DFT results

At the r2SCAN meta-GGA level, phosphorus substituting for silicon (P_Si) (site 2 of 3) in VSiC₂ (P3m1) (1 in 12) shows a density of states N(E) averaged over approximately EF ± 0.4 eV of 0.351 states/eV per atom.
At the M11-L level, Sr₂Pd₃ZnSi₄ (P4̄m2) shows a density of states N(E) averaged over approximately EF ± 0.4 eV of 0.417 states/eV per atom.
At the HSE06 hybrid DFT level, Ti3Ru4Al (Fmmm) shows a density of states N(E) averaged over approximately EF ± 0.4 eV of 0.309 states/eV per atom.
At the v2-sregTM level, a neutral tantalum vacancy defect (v_Ta) (next to 2 Al and 12 Ta) in Ta₈Al (I4/mmm) (27-atom cell) shows a density of states N(E) averaged over approximately EF ± 0.4 eV of 1.030 states/eV per atom.
According to r2SCAN meta-GGA, Ti2MnPd9 (P4/mmm) has a density of states N(E) averaged over approximately EF ± 0.4 eV of 0.524 states/eV per atom, a spin polarization ratio near the Fermi energy of 4.10 % and a largest atomic spin magnetic moment of 4.313 μB.
According to SCAN+rVV10, a neutral C vacancy (next to 3 Nb and 3 V) in Nb3V2C2N3 (P3m1) (40-atom cell) has a density of states N(E) averaged over approximately EF ± 0.4 eV of 0.458 states/eV per atom.
At the HSE06 hybrid DFT level, a neutral indium vacancy defect (v_In) (6-fold site) in ordered In₂.₅Ga₀.₅S₄ (I4̄) (28-atom cell) shows a density of states N(E) averaged over approximately EF ± 0.4 eV of 0.086 states/eV per atom.
According to HSE06 hybrid DFT, neutral antisite lanthanum on the gallium sublattice (La_Ga) (4-fold site) in La₂Ir₄CuGa₃ (P4̄m2) (30-atom cell) has a density of states N(E) averaged over approximately EF ± 0.4 eV of 0.305 states/eV per atom.
At the HSE06 hybrid DFT level, Ta₉ReSi₁₇ (C2) shows a density of states N(E) averaged over approximately EF ± 0.4 eV of 0.288 states/eV per atom.
At the v2-sregTM level, a neutral Al vacancy (next to 3 As and 3 P) in GaAl6P3As4 (P-1) (28-atom cell) shows a density of states N(E) averaged over approximately EF ± 0.4 eV of 0.414 states/eV per atom.
According to HSE06+D3(BJ), P substituting for Se (site 6 of 6) in TaW3Se6Te2 (P3m1) (1 in 18) (remark: doubtful: the cell isn't fully relaxed) has a density of states N(E) averaged over approximately EF ± 0.4 eV of 0.262 states/eV per atom.
At the vdW-DF2 level, CrPd₄ (I4/m) (remark: not the ground state) shows a density of states N(E) averaged over approximately EF ± 0.4 eV of 1.178 states/eV per atom, a spin polarization ratio near the Fermi energy of 51.70 % and a largest atomic spin magnetic moment of 3.163 μB.
According to GAM, Sc₂Rh₅GaB₂ (P4/mbm) has a density of states N(E) averaged over approximately EF ± 0.4 eV of 0.321 states/eV per atom.
According to r2SCAN+SOC, a neutral germanium vacancy defect (v_Ge) (site 2 of 5) in ordered Ge₂.₅Si₂.₅C (P1) (48-atom cell) has a density of states N(E) averaged over approximately EF ± 0.4 eV of 0.147 states/eV per atom.
At the rVV10 level, sulfur substituting for bromine (S_Br) in WOBr₂I₂ (C2/m) (25% S) (remark: doubtful) shows a density of states N(E) averaged over approximately EF ± 0.4 eV of 0.582 states/eV per atom.
At the PBEsol+D3(BJ) level, Mg₃Ag₂Al₇ (R3̄m) shows a density of states N(E) averaged over approximately EF ± 0.4 eV of 0.344 states/eV per atom.